Computed values

1. Y$_{3}$Pt$_{2}$Ni in P4/mmm, No. 123, Cu$_{\mathrm{Ni}}$ center, 11.1% Cu doping: DFT-r2SCAN (remark: doubtful: the k-mesh, or the interpolation on it, may be too coarse) density of states within about 0.4 eV of the Fermi level 0.539 states/eV per atom
2. BaTeSe$_{2}$ in P4mm, No. 99: rMS-RPBEl density of states within about 0.4 eV of the Fermi level 0.253 states/eV per atom
3. Mo5Cr3N8 in Pmm2, neutral C interstitial, 32-atom cell: DFT-PBEsol density of states within about 0.4 eV of the Fermi level 0.506 states/eV per atom
4. Zr$_{2}$VCN$_{2}$ in P3m1, No. 156, Mo$_{\mathrm{V}}$ center, substitution level 1/4: rev-vdW-DF2 density of states within about 0.4 eV of the Fermi level 0.439 states/eV per atom
5. AuAl in P4/nmm, No. 129: HISS density of states within about 0.4 eV of the Fermi level 0.218 states/eV per atom
6. Pt$_{3}$In$_{2}$ in P6$_{3}$/mmc, No. 194, Fe$_{\mathrm{In}}$ center (site 3 of 3), substitution level 1/16: DFT-r2SCAN density of states within about 0.4 eV of the Fermi level 0.250 states/eV per atom, spin polarisation near the Fermi level -10.75 %, net spin moment of the cell 4.339 μB, largest spin moment on one atom 3.676 μB
7. Cu$_{6}$GaO$_{8}$ in I4/mmm, No. 139, Au$_{\mathrm{Cu}}$ center, substitution level 1/12: r²SCAN+rVV10 density of states within about 0.4 eV of the Fermi level 0.418 states/eV per atom
8. Ta3Mo5 in Im-3m, W substituting for Mo (next to 8 Mo), 1 in 20: DFT-r2SCAN density of states within about 0.4 eV of the Fermi level 0.560 states/eV per atom